DFT results

bare m-ZrO2(-111) surface, Cl atom (bonded to Mo, and to Zr of the surface; Cl-Mo 2.59 Å, Cl-surface Zr 2.68 Å) of intact adsorbed MoOCl4, adsorption density 0.75 nm⁻²; HSE06 ΔSCF on r2SCAN+rVV10 geometries (remark: its lab check passed, but had no case like this; partly dissociated, with a bond stretched by over 18%); Cl 2p3/2 core ionization energy (relative to the vacuum level of the surface with no adsorbate, calibrated using one experimental peak) 203.63 eV